Simulation summary

Crystal  Space group  System  Functional  Average DOS within approximately ±0.4 eV of the Fermi level [states/eV per atom]
Sc2Ir3Sn2  R3m, rhombohedral  neutral iridium-site vacancy (site 3 of 3), supercell size: 28 atoms  hybrid DFT (HSE06)  0.271
V2WTa2C5  R3m, rhombohedral  -  SOGGA  0.469